- gas-phase reaction Al(CH3CH(CH2)CH3)2(CH3O) → Al(CH3CH(CH2)CH3)(CH3O) + CH3CH(CH2)CH3: a collision-limit estimate on ωB97M(2)//PBE0-D3(BJ) with Lindemann falloff (remark: not checked against measurements) lg(k_upper / s⁻¹) at 300 °C, 100 Pa of N2 -9.8
- interstitial N at the coincidence interface of Al3Sc(111) with Si-terminated 3C-SiC(111), 1 solute per 1.16 nm², 4:13 surface unit cell match, twist angle 13.9°, SiC strain 4.1% and 4.1%: PBEsol (remark: the same calculation in r2SCAN missed its lab check; an idealized interface, with no sites tried inside the SiC; the conductor would break within itself first; includes a transfer of charge that parted faces wouldn't have) Rice-Wang change in work of separation per solute atom, solute on the SiC fracture surface (negative if embrittling) 0.79 eV
- amorphous SiO2 with one OH group to six Si (modelled as Si36O75H6), one Xe atom: rev-vdW-DF2 on r2SCAN+rVV10 geometries (remark: not checked against measurements; the glass is a bond-switching model) median permeation barrier over 5 cells (highest point on the lowest-barrier path through the glass, relative to the free gas) 1.85 eV, diffusion energy barrier ΔE_diff (top of the easiest pathway through the glass, with the lowest-energy site as zero), median value for 5 cells 2.22 eV
- amorphous In-Ga-Zn-O (In:Ga:Zn = 1:1:4), Ga atom (neighbours O at 1.82, 1.89, 1.89, 2.04 and 2.09 Å; nearest metal Zn at 2.84 Å; 2.35 Å from the defect) at interstitial H (charge 0; as H on metal; nearest metals Zn at 1.8 Å, Zn at 2.1 Å, Ga at 2.4 Å, Zn at 2.4 Å and Zn at 2.9 Å): LAK on r2SCAN geometries (remark: a learned potential made the glass; the isotropic part lacks core polarization; this form is never the stable one in HSE06) ⁶⁹Ga Fermi-contact hyperfine constant -51.9 MHz, gallium-69 principal hyperfine value of least magnitude -50.7 MHz, principal value of A(⁶⁹Ga) with the second-largest magnitude -51.2 MHz, principal ⁶⁹Ga hyperfine coupling constant of largest magnitude -53.8 MHz
- gas-phase DEA reaction SnOBr + e⁻ → SnO + Br⁻: B2GP-PLYP-D3(BJ)//ωB97X-D3(BJ) (remark: not checked against measurements) Eth (thermochemical, 0 K) -2.10 eV
- otherwise H-terminated Si(001)-(2×1), reaction Ga(C2H5)3(g) → Ga(C2H5)2* + C2H5* (dissociative adsorption) at the two atoms of one dimer (bare Si and bare Si), slab model with a 2.36 nm² lateral cell: HSE06-D3(BJ)//r2SCAN+rVV10 with a ωB97M-V cluster correction (remark: not checked against measurements) adsorption energy before reaction (negative if bound) -1.04 eV, E(product) − E(separated reactants) -3.25 eV
- amorphous In-Ga-Zn oxide (In:Ga:Zn = 1:3:2), O atom (bonded to 4 Zn; 3.80 Å from the defect) at interstitial H (charge +1; as a hydroxyl; nearest metals Ga at 2.5 Å, Zn at 2.6 Å, Zn at 2.6 Å, Zn at 2.7 Å and Zn at 2.7 Å): LAK on r2SCAN geometries (remark: such values missed their lab check; a learned potential made the glass) ¹⁷O NMR quadrupolar coupling parameter C_Q -1.88 MHz
- gas-phase formation of SiCl3OCH3 and H2 from SiHCl3 and CH3OH by protonolysis: transition-state theory with Eckart tunneling on PBE0-D3(BJ)//ωB97X-D3(BJ) (remark: the same calculation in ωB97M-V missed its lab check on rates) log10(k∞/cm³ molecule⁻¹ s⁻¹) at 100 °C -29.1, log10(k∞/cm³ molecule⁻¹ s⁻¹) at 200 °C -26.1, log10(k∞/cm³ molecule⁻¹ s⁻¹) at 300 °C -24.0, log10(k∞/cm³ molecule⁻¹ s⁻¹) at 400 °C -22.6
- surface reaction cyclo[C(CH2CH3)(SiI)CHCHCHCH]* → cyclo[C(CH2CH3)(Si)CHCHCHCH]* + I* on a δ-Ni2Si(100) surface terminated by Ni (axes chosen so that b < a < c): harmonic transition-state theory on optB88-vdW//rev-vdW-DF2 (remark: the same calculation in rev-vdW-DF2 missed its lab check on barriers) log10 of the rate constant of the forward reaction in s⁻¹ at 200 °C 12.6, log10 of the rate constant of the forward reaction in s⁻¹ at 300 °C 12.7, log10 of the rate constant of the forward reaction in s⁻¹ at 400 °C 12.7, log10 of the reverse rate coefficient in s⁻¹ per surface site at 300 °C, for unit coverages of the reacting species 4.1
- the aqueous equilibrium [FeF2(H2O)4] ⇌ [FeF2(OH)(H2O)]⁻ + 2 H2O + H⁺: ωB97M-V/SMD//B3LYP-D4 with no outer waters and a literature proton hydration energy (remark: this method missed its lab check; the method's mean absolute error on like measurements is 4.1 log units) acidity constant pK_a at 25 °C 13.1, standard reaction Gibbs energy at 25 °C 75.0 kJ mol⁻¹
- isolated V⁰–Hg⁰ atom pair, lowest state found, referenced to the free atoms: scalar-relativistic CCSD(T) (remark: not checked against measurements) interatomic potential energy U(r) at r = 1 Å 172.4 eV, interatomic potential energy U(r) at r = 1.1 Å 112.0 eV, interatomic potential energy U(r) at r = 1.2 Å 74.26 eV, interatomic potential energy U(r) at r = 1.3 Å 50.14 eV, interatomic potential energy U(r) at r = 1.4 Å 34.18 eV, interatomic potential energy U(r) at r = 1.5 Å 23.22 eV
- *SiH2Cl2 → *SiH2Cl + *Cl on TaSi2(10-12) (Si-terminated): RPBE//rev-vdW-DF2 ETS − EIS, with the adsorbed reactant as initial state 0.25 eV, transition-state energy relative to the gas-phase reactant 0.28 eV